the gas-phase reaction HfI4 + Si(NH2)4 → Hf(NH2)I3 + SiI(NH2)3 (second reactant: a molecular model of an amino group; surface modeled: silicon nitride) was studied in r2SCAN-D4//ωB97X-D3(BJ) (remark: not checked against measurements; the pair has a much lower bound form, so the molecule may stay on the site instead), where its ΔrH(298 K) equals 37.4 kJ/mol. the gas-phase reaction HfCp2Cl2 + SiH(OSiH3)3 → HfHCp2Cl + SiCl(OSiH3)3 (second reactant: a molecular model of a hydride; surface modeled: silica) was studied in PW6B95-D3(BJ)//ωB97X-D3(BJ) (remark: not checked against measurements), where its ΔrH(298 K) equals 70.8 kJ/mol. the gas-phase reaction GaH2(nPr) → GaH3 + propene was studied in PBE0-D3(BJ) (remark: not checked against measurements), where its ΔH_rxn at 298 K equals 112.8 kJ/mol and its reaction entropy change at 298 K, 1 bar equals 138 J/(mol K). the gas-phase protolysis Ir(EtCp)(chd) + CH3OH → Ir(CH3O)(chd) + EtCpH (EtCpH: 1-ethylcyclopentadiene, chd: 1,3-cyclohexadiene) was studied in ωB97M-V//ωB97X-D3(BJ) (remark: this method missed its lab check on transition metals' reaction enthalpies), where its ΔrH(298 K) equals 182.6 kJ/mol, its molar Gibbs energy change on reaction at 100 °C and a pressure of 1 bar equals 170.2 kJ/mol, its molar Gibbs energy change on reaction at 200 °C and a pressure of 1 bar equals 167.3 kJ/mol, its molar Gibbs energy change on reaction at 300 °C and a pressure of 1 bar equals 164.6 kJ/mol and its molar Gibbs energy change on reaction at 400 °C and a pressure of 1 bar equals 162.0 kJ/mol. the gas-phase reaction Al(CH2CHCH2)(C2H5)2 → AlH(CH2CHCH2)(C2H5) + C2H4 was studied in r2SCAN-D4//PBE0-D3(BJ) (remark: the same calculation in ωB97M-V missed its lab check), where its ΔrH(298 K) equals 124.3 kJ/mol. Within ωB97M(2)//PBE0-D3(BJ), the gas-phase reaction SiH3Me + H2O → SiH2Me(OH) + H2 is found to have a ΔH_rxn at 298 K of -78.8 kJ/mol. the gas-phase reaction Ti(NMe2)3(OiPr) → Ti(NMe2)3(OH) + propene was studied in ωB97M(2)//PBE0-D3(BJ) (remark: not checked against measurements), where its ΔH_rxn at 298 K equals 75.8 kJ/mol. the gas-phase reaction Co(acac)2 → Co(CH3C(O)CHCO)(acac) + CH3 (acac: acetylacetonate) was studied in ωB97M(2)//PBE0-D3(BJ) (remark: not checked against measurements; a ground state's spin is unsure), where its ΔrH(298 K) equals 344.3 kJ/mol. the gas-phase reaction CF2CCHC(CF2)OH → CF2CCHC(CF2)O + H was studied in RPBE//PBE0-D3(BJ), where its ΔrH(298 K) equals 305.8 kJ/mol. Within PBE0-D3(BJ), the gas-phase reaction cyclo[C(CH(CH3)2)CH2CH2CH(CH3)CH2CH] → cyclo[C(CHCH3)CH2CH2CH(CH3)CH2CH] + CH3 is found to have a ΔrH(298 K) of 296.6 kJ/mol and a ΔS at 298 K and 1 bar of 179 J/(mol K). the gas-phase reaction BiH2(NEt2) → BiH + HNEt2 was studied in ωB97M-V//PBE0-D3(BJ) (remark: not checked against measurements; spin-orbit coupling is treated only roughly), where its ΔH_rxn at 298 K equals -30.2 kJ/mol, its Gibbs energy change on reaction at 298 K and 1 bar equals -72 kJ/mol, its Gibbs energy change on reaction at 500 K and 1 bar equals -100 kJ/mol and its Gibbs energy change on reaction at 700 K and 1 bar equals -128 kJ/mol. Within PBE0-D3(BJ)//ωB97X-D3(BJ), the gas-phase reaction Al(CH3CH(CH3)O)(CH3)2 + SiH(NH2)3 → AlH(CH3)2 + Si(NH2)3(OCH(CH3)2) (second reactant: a molecular model of a hydride on nitride; surface modeled: silicon nitride) (remark: not checked against measurements) is found to have a ΔrH(298 K) of 21.9 kJ/mol.